Simulation summary

The (010) surface of CdZn4Se3Te2 [Imm2] (6.3 Å film) was studied in GGA-PBEsol, where its average nearest-neighbour interatomic distance equals 2.481 Å, its z_max − z_min of the slab's atomic positions equals 4.737 Å and its minimum distance between any two atoms equals 2.402 Å.

Within r²SCAN, a (100)-oriented LaRhPdP2 surface [P4/nmm] (4.2 Å film) is found to have an average nearest-neighbour interatomic distance of 2.486 Å, a z_max − z_min of the slab's atomic positions of 2.477 Å and a minimum distance between any two atoms of 2.335 Å.

The (10-10) surface of Sc3RhAl3Sn2 [P-62m] (18.0 Å film) was studied in r²SCAN, where its average nearest-neighbour interatomic distance equals 2.688 Å, its z_max − z_min of the slab's atomic positions equals 16.47 Å and its minimum distance between any two atoms equals 2.544 Å.

The (11-20) surface of AuCuGa2O4 [P-6m2] (4.5 Å film) was studied in r²SCAN, where its average nearest-neighbour interatomic distance equals 1.869 Å, its z_max − z_min of the slab's atomic positions equals 3.077 Å and its minimum distance between any two atoms equals 1.815 Å.

a (100)-oriented Ag2CuSnSe4 surface [I-42m] (5.7 Å film) was studied in r²SCAN, where its average nearest-neighbour interatomic distance equals 2.497 Å, its z_max − z_min of the slab's atomic positions equals 5.500 Å and its minimum distance between any two atoms equals 2.380 Å.

A sheet of WMoS3Te [Cm] (2 layers) was studied in r2SCAN+D3(BJ), where its average nearest-neighbour interatomic distance equals 2.452 Å, its separation of the outermost nuclei along the surface normal equals 10.10 Å and its mean interlayer distance equals 6.610 Å.

The (010) surface of Al2Ge2O7 [P21/c] (14.4 Å film) was studied in r²SCAN, where its average nearest-neighbour interatomic distance equals 1.750 Å, its z_max − z_min of the slab's atomic positions equals 13.76 Å and its minimum distance between any two atoms equals 1.710 Å.

a (0001)-oriented Au surface [R-3m] (21.4 Å film) was studied in r²SCAN, where its average nearest-neighbour interatomic distance equals 2.890 Å, its z_max − z_min of the slab's atomic positions equals 19.36 Å and its minimum distance between any two atoms equals 2.890 Å.

Within r²SCAN, a (100)-oriented ZrRu2Si2 surface [I4/mmm] (8.1 Å film) is found to have an average nearest-neighbour interatomic distance of 2.457 Å, a z_max − z_min of the slab's atomic positions of 6.225 Å and a minimum distance between any two atoms of 2.310 Å.

Within GGA-PBEsol, a (010)-oriented BiAlTe3 surface [P21/m] (8.3 Å film) is found to have an average nearest-neighbour interatomic distance of 2.732 Å, a z_max − z_min of the slab's atomic positions of 6.999 Å and a minimum distance between any two atoms of 2.591 Å.

Within r²SCAN, a (001)-oriented BaNiGa2 surface [Cmcm] (10.6 Å film) is found to have an average nearest-neighbour interatomic distance of 2.622 Å, a z_max − z_min of the slab's atomic positions of 9.101 Å and a minimum distance between any two atoms of 2.352 Å.

Within GGA-PBEsol, a (100)-oriented Au3Ge2 surface [P-1] (19.5 Å film) is found to have an average nearest-neighbour interatomic distance of 2.569 Å, a z_max − z_min of the slab's atomic positions of 18.16 Å and a minimum distance between any two atoms of 2.509 Å.

Within r²SCAN, a (100)-oriented Zn4O3S surface [I-42m] (7.2 Å film) is found to have an average nearest-neighbour interatomic distance of 1.903 Å, a z_max − z_min of the slab's atomic positions of 5.795 Å and a minimum distance between any two atoms of 1.768 Å.

Within GGA-PBEsol, the (11-20) surface of PdAg5Sn2 [P3m1] (7.7 Å film) is found to have an average nearest-neighbour interatomic distance of 2.735 Å, a z_max − z_min of the slab's atomic positions of 7.224 Å and a minimum distance between any two atoms of 2.600 Å.

Within HSE, a (11-20)-oriented KCrO2 surface [P63/mmc] (6.1 Å film) (remark: not the ground state) is found to have an average nearest-neighbour interatomic distance of 2.063 Å, a z_max − z_min of the slab's atomic positions of 5.985 Å and a minimum distance between any two atoms of 1.857 Å.

a (100)-oriented Ba2CuO3 surface [Immm] (7.5 Å film) was studied in r²SCAN, where its average nearest-neighbour interatomic distance equals 2.118 Å, its z_max − z_min of the slab's atomic positions equals 6.024 Å and its minimum distance between any two atoms equals 1.921 Å.

Within r²SCAN, a (110)-oriented Sc3RuPt2 surface [P4/mmm] (4.6 Å film) is found to have an average nearest-neighbour interatomic distance of 2.625 Å, a z_max − z_min of the slab's atomic positions of 2.364 Å and a minimum distance between any two atoms of 2.581 Å.

a (100)-oriented BaCu8P4 surface [P-1] (10.1 Å film) was studied in r²SCAN, where its average nearest-neighbour interatomic distance equals 2.341 Å, its z_max − z_min of the slab's atomic positions equals 9.252 Å and its minimum distance between any two atoms equals 2.201 Å.

Within r²SCAN, a (100)-oriented Pt4Zn3Ga surface [I4/mmm] (10.0 Å film) is found to have an average nearest-neighbour interatomic distance of 2.614 Å, a z_max − z_min of the slab's atomic positions of 8.831 Å and a minimum distance between any two atoms of 2.531 Å.

Within HSE, the (110) surface of Sr2SnO4 [Cmce] (10.4 Å film) is found to have an average nearest-neighbour interatomic distance of 2.129 Å, a z_max − z_min of the slab's atomic positions of 9.644 Å and a minimum distance between any two atoms of 1.969 Å.

a (100)-oriented Mn2CoNi surface [I-4m2] (7.0 Å film) was studied in GGA-PBEsol (remark: doubtful), where its average nearest-neighbour interatomic distance equals 2.378 Å, its z_max − z_min of the slab's atomic positions equals 5.424 Å and its minimum distance between any two atoms equals 2.360 Å.

Within GGA-PBEsol, a (100)-oriented Na2CdSiSe4 surface [I-4] (10.0 Å film) is found to have an average nearest-neighbour interatomic distance of 2.465 Å, a z_max − z_min of the slab's atomic positions of 9.717 Å and a minimum distance between any two atoms of 2.221 Å.

Within r²SCAN, a (100)-oriented Fe5Co3 surface [I4/mmm] (9.9 Å film) is found to have an average nearest-neighbour interatomic distance of 2.424 Å, a z_max − z_min of the slab's atomic positions of 8.296 Å and a minimum distance between any two atoms of 2.390 Å.

Within HSE, a (10-10)-oriented 2H-AgAlO2 surface (12.5 Å film) is found to have an average nearest-neighbour interatomic distance of 1.940 Å, a z_max − z_min of the slab's atomic positions of 12.05 Å and a minimum distance between any two atoms of 1.825 Å.

Within r²SCAN, a (010)-oriented In3GaN2As2 surface [Cm] (3.8 Å film) is found to have an average nearest-neighbour interatomic distance of 2.101 Å, a z_max − z_min of the slab's atomic positions of 3.764 Å and a minimum distance between any two atoms of 1.853 Å.

Within r²SCAN, a (100)-oriented CaMg2Cu2 surface [I4/mmm] (8.3 Å film) is found to have an average nearest-neighbour interatomic distance of 2.611 Å, a z_max − z_min of the slab's atomic positions of 6.455 Å and a minimum distance between any two atoms of 2.326 Å.

A sheet of WMoS3Se [C2/m] (2 layers) was studied in r2SCAN+D3(BJ), where its average nearest-neighbour interatomic distance equals 2.422 Å, its separation of the outermost nuclei along the surface normal equals 9.588 Å and its mean interlayer distance equals 6.418 Å.

Within r²SCAN, the (010) surface of Cs2BaCd2Te4 [C2/m] (9.4 Å film) is found to have an average nearest-neighbour interatomic distance of 3.055 Å, a z_max − z_min of the slab's atomic positions of 7.513 Å and a minimum distance between any two atoms of 2.646 Å.

The (100) surface of Au5Cu2 [C2/c] (12.6 Å film) was studied in r²SCAN, where its average nearest-neighbour interatomic distance equals 2.714 Å, its z_max − z_min of the slab's atomic positions equals 11.58 Å and its minimum distance between any two atoms equals 2.691 Å.

Within GGA-PBEsol, a thin (001)-oriented layer of Y2PtSi (about 7 Å thick (on the ordered crystal's own axes), with Sc for the outermost Y) is found to have an average nearest-neighbour interatomic distance of 2.708 Å, a separation of the outermost nuclei along the surface normal of 5.404 Å and a minimum distance d_min from a substitution site to any atom in the rest of the slab of 2.622 Å.

Within GGA-PBEsol, a (10-10) film of SrPtZn (about 12 Å thick (on the ordered crystal's own axes), with Ca for the outermost Sr) is found to have an average nearest-neighbour interatomic distance of 2.753 Å, a separation of the outermost nuclei along the surface normal of 11.15 Å and a minimum distance d_min from a substitution site to any atom in the rest of the slab of 2.870 Å.

a (11-20)-oriented Lu2O2Se surface [P63/mmc] (3.7 Å film) was studied in HSE, where its average nearest-neighbour interatomic distance equals 2.221 Å, its z_max − z_min of the slab's atomic positions equals 2.535 Å and its minimum distance between any two atoms equals 2.075 Å.